DFT results

Calculations on Al$_{2}$Ga$_{3}$N$_{4}$P (R3m) (biaxially strained by -1% in the (10$\bar{1}$0) plane) with HSE06 yield a computed band gap of 0.0 eV. With HSE06, we obtain for CdAsS$_{2}$Br (C2/m) a computed band gap of 1.7 eV. Calculations on Pb$_{3}$SnCGe$_{3}$ (P3m1) with sX-LDA yield a computed band gap of 0.0 eV. With r2SCAN, we obtain for AlBAs$_{2}$ (P$\bar{4}$m2) (biaxially strained by -2% in the (100) plane) a computed band gap of 0.5 eV. With PBEsol, we obtain for Co6ZnGaPb4 (P6/mmm) a computed band gap of 0.0 eV. Calculations on Ru$_{2}$HfGe (Fm$\bar{3}$m) with rev-vdW-DF2 yield a computed band gap of 0.0 eV. Calculations on Ga$_{2}$Ru (Fddd) (at p = 6 GPa) with HSE06 yield a computed band gap of 0.6 eV. In the lab, Ga2Ru (Fddd) at ambient pressure shows a band gap of 0.42 eV. Calculations on Mo2O3 (R-3c) with HSE06 yield a computed band gap of 0.0 eV.